Simulation summary

According to PBEsol, zirconium at the hafnium position (Zr_{Hf}) (14-fold site) in Hf2NiCu3Al2 (P3m1) (site fraction 1/8) has a density of states within about 0.4 eV of the Fermi energy of 0.439 states/eV per atom.
At the HSE06 level, a neutral scandium antisite on the zirconium site (Sc_{Zr}) in Sc2Zr2Ag (I4/mmm) (calculated in a cell of 25 atoms) shows a density of states within about 0.4 eV of the Fermi energy of 1.003 states/eV per atom.